1. Y2RuNiZn (Imm2): DFT-PBEsol (remark: without LO-TO splitting) highest optical phonon frequency at Γ 212 1/cm
2. Mg2ZrO4 (Imma, No. 74): AM05 (remark: doubtful) hole effective mass (harmonic mean over directions) 1.771 m_e
3. ordered Mg0.5Cd0.5O (R-3m, No. 166), (0001) in-plane biaxial strain of -1%: DFT-PBEsol calculated electronic band gap 1.41 eV
4. Sc2GeTe (P63/mmc), +1.2% uniaxial strain along [11-20]: DFT-PBEsol average DOS within approximately ±0.2 eV of the Fermi level 0.226 states/eV per atom, strain energy 0.879 meV/atom, axial stress under uniaxial loading (tensile positive) 1.061 GPa
5. ordered LaOBr0.5I0.5 (P4mm, No. 99): PBEsol+D3(BJ) (remark: doubtful: it relaxed to a cell whose proportions differ from the given one's by over 8%) ΔE_f -3.26 eV per atom
6. CuHg2InSe4 (I-42m, No. 121): DFT-PBEsol ΔE_f -0.31 eV per atom
7. MgCN2 (P63/mmc, No. 194): rSCAN calculated electronic band gap 4.14 eV
8. CsErS2 (R-3m), +1.2% biaxial strain in the (0001) plane: PBEsol+SOC largest local magnetic moment (spin contribution) 2.600 Bohr magnetons, largest orbital moment magnitude on any atom 3.998 Bohr magnetons